* tetragonal Cu2ScZn2 (I4/mmm, #139): r2SCAN meta-GGA density of states at the Fermi level 0.47 per eV per atom
* orthorhombic IrO6Pd2 (Pnnm, #58): r2SCAN meta-GGA single-crystal elastic constant C44 105 GPa, single-crystal elastic constant C55 75.2 GPa, single-crystal elastic constant C66 183 GPa
* tetragonal AcAu2In2 (I4/mmm, #139): r2SCAN meta-GGA interband ε2 at 0.5 eV 60, interband ε2 at 0.75 eV 34, interband ε2 at 1 eV 27, interband ε2 at 1.25 eV 16, interband ε2 at 1.5 eV 17, interband ε2 at 2 eV 16
* rhombohedral AuGaMg4 (R-3m, #166): r2SCAN meta-GGA ρλ along the worst axis 18.5 ×10⁻¹⁶ Ω m²
* orthorhombic LiMnO9P3 (P2_12_12_1, #19): r2SCAN+U volume per atom 11.5 A^3/atom
* monoclinic AuLa6Se5 (C2/m, #12): r2SCAN+rVV10 interband ε2 at 3 eV 4.2, interband ε2 at 5 eV 7.3
* monoclinic CaNaO12ScSi4Zn (C2, #5): HSE06 hybrid DFT calculated electronic band gap 6.62 eV
* monoclinic C8H10O8 (P2_1/c, #14): r2SCAN+rVV10 convex hull distance ΔE_hull 106 meV per atom, cohesive energy (E_coh) 4.90 eV/atom, ρ_calc 1.75 g/cc
* orthorhombic Al8Ir2Mo (Immm, #71): r2SCAN meta-GGA (remark: metallic, and in good metals electrons carry most of the heat) K/μ 1.55, longitudinal speed of sound 6.54 km s⁻¹, speed of sound (transverse waves) 3.86 km s⁻¹, average sound speed v_avg 4.27 km s⁻¹, TD 515 K, minimum lattice contribution to the thermal conductivity 1.3 W/(m K)
* orthorhombic K2SnO3 (potassium stannate) (Pnma, #62): r2SCAN meta-GGA electron effective mass along a 0.36 m_0, electron effective mass along [010] 0.51 m_0, electron effective mass me* along the c direction 0.51 m_0
* trigonal Bi3SeTe2 (P-3m1, #164): r2SCAN+rVV10 shear elastic modulus 19.4 GPa, Young's modulus 48.9 GPa, Poisson's ratio 0.26, ρ_calc 8.01 g/cc, K 31.5 GPa, Ranganathan–Ostoja-Starzewski anisotropy index 1.9
* C7H8N6O2S (P-1): r2SCAN+rVV10 electron occupation of the 2p subshell per carbon atom 2.5, mean energy of the filled carbon 2p states measured from the valence band edge -5.68 eV, electron occupation of the 1s subshell per hydrogen atom 0.6, mean energy of the filled hydrogen 1s states measured from the valence band edge -6.18 eV, electron occupation of the 2p subshell per oxygen atom 4.4, mean energy of the filled oxygen 2p states measured from the valence band edge -3.87 eV
* orthorhombic As2Na3Ra (Immm, #71): r2SCAN+rVV10 smallest arsenic–arsenic separation d_min 2.50 Å, smallest sodium–sodium separation d_min 2.88 Å, distance between the nearest sodium and arsenic atoms 2.93 Å, distance between the nearest radium and arsenic atoms 3.47 Å
* tetragonal LaOTl (P4/nmm, #129): r2SCAN meta-GGA ρλ along the worst axis 78.5 ×10⁻¹⁶ Ω m²
* Fr3FeF6 (Fm-3m): r2SCAN+U shifted to the HSE06 gap zero-frequency electronic refractive index 1.57, optical dielectric constant 2.46, index of refraction n for 589 nm light 1.58, Abbe value 63, threshold energy for direct absorption of 1 per micrometer 6.29 eV, calculated optical absorption onset relative to Eg 1.00 eV
* triclinic K6O5Pb2 (P-1, #2): r2SCAN meta-GGA hole mass mh at 8 degrees from [101] 5.1 m_0, hole mass mh at 30 degrees from [1−1−1] 16 m_0, effective mass of holes at 17° to the ac-plane normal 31 m_0
* monoclinic CrI8K3Rb3 (C2/m, #12): r2SCAN with spin–orbit coupling magnetic anisotropy constant K 0.047 MJ/m³, MCA energy 0.21 meV per magnetic atom, spin part of the magnetisation 0.07 T
* orthorhombic FeIrZn (Imm2, #44): r2SCAN meta-GGA interband ε2 at 3 eV 16, interband ε2 at 5 eV 7.6
* monoclinic LaLi2Te4Y (P2/m, #10): r2SCAN+rVV10 shifted to the HSE06 gap refractive index n at 589 nm for polarisation normal to (100) 3.06, refractive index along the b axis at 589 nm 3.22, refractive index for 589 nm light polarised parallel to the c-axis 3.24
* rhombohedral BaH2O10V2Zn3 (R-3m, #166): r2SCAN meta-GGA n-type DOS effective mass 6.7 m_0, electron effective density of states (Nc) at room temperature 4.4e+20 cm^-3, energy separation between the two lowest conduction bands 0.16 eV, hole effective mass 2.7 m_0, hole DOS effective mass 4.9 m_0, effective density of states in the valence band at room temperature 2.8e+20 cm^-3
* monoclinic AsMnTe4 (P2/m, #10): r2SCAN+rVV10 volume magnetization μ0M 0.19 T, DOS spin polarization at EF 13 %
* tetragonal CaO9V4 (P4/n, #85): r2SCAN+U bulk elastic modulus 65 GPa
* monoclinic Ag3BiS6Y2 (C2/m, #12): r2SCAN meta-GGA n-type DOS effective mass 1.1 m_0, electron effective density of states (Nc) at room temperature 3e+19 cm^-3, energy separation between the two lowest conduction bands 0.55 eV, hole effective mass 0.37 m_0, hole DOS effective mass 1.3 m_0, effective density of states in the valence band at room temperature 3.9e+19 cm^-3
* tetragonal CoLa2Sb4 (P-4m2, #115): r2SCAN+rVV10 absolute value of the nuclear quadrupole coupling constant of cobalt 23.6 MHz, position of the highest-frequency peak in the cobalt NQR spectrum 4.94 MHz